Calculations on Cu3Te2 (No. 11) with r²SCAN yield a bulk modulus of 50 GPa.
Calculations on LaTiTaO6 (No. 162) with r²SCAN yield a bulk modulus of 130 GPa.
With r2SCAN+U, we obtain for Li3VO4 (No. 121) a bulk modulus of 71 GPa.
Calculations on YCo3B2 (No. 191) with r²SCAN yield a bulk modulus of 206 GPa.
Calculations on GaTiV2N2 (No. 194) with r²SCAN yield a bulk modulus of 190 GPa.
Calculations on Ba21OSe6S8F12 (No. 157) with r²SCAN yield a bulk modulus of 45 GPa.
Calculations on Mo4CdPbB4 (No. 121) with r²SCAN yield a bulk modulus of 161 GPa.
With r2SCAN+rVV10, we obtain for Zr3S4 (No. 65) a bulk modulus of 107 GPa.
With r²SCAN, we obtain for Sr3(BO3)2 (No. 167) a bulk modulus of 79 GPa.
Calculations on AgInSnSe2S2 (No. 74) with r2SCAN+rVV10 yield a bulk modulus of 68 GPa.
Calculations on EuB2O4 (No. 15) with r²SCAN yield a bulk modulus of 104 GPa.
Calculations on BaSrGaSbO6 (No. 216) with r2SCAN+rVV10 yield a bulk modulus of 170 GPa.
Calculations on NiIr7 (No. 225) with r²SCAN yield a bulk modulus of 351 GPa.
With r²SCAN, we obtain for Mn40Fe15B (No. 1) a bulk modulus of 83 GPa.
With r²SCAN, we obtain for NaSr2Ru2Si2 (No. 139) a bulk modulus of 33 GPa.
Calculations on CaLu2ZrSeS5 (Cm) with r2SCAN+rVV10 yield a bulk modulus of 47 GPa.
With r²SCAN, we obtain for MgNiPt4Zn4 (No. 11) a bulk modulus of 175 GPa.
Calculations on Co2Sn5 (No. 15) with r²SCAN yield a bulk modulus of 94 GPa.
Calculations on Ag2CuO4 (No. 88) with r2SCAN+U+rVV10 yield a bulk modulus of 119 GPa.
With GGA-PBEsol, we obtain for Sc2Tc3Ga (No. 194) a bulk modulus of 177 GPa.
With r²SCAN, we obtain for BaY4AcO8 (No. 31) a bulk modulus of 127 GPa.
Calculations on GdCuGe24Si32BP5 (No. 1) with r²SCAN yield a bulk modulus of 83 GPa.
Calculations on zinc-blende RuC with r2SCAN+rVV10 yield a bulk modulus of 281 GPa.
Calculations on CaLa7Si8Te24 (R3) with r2SCAN+rVV10 yield a bulk modulus of 22 GPa.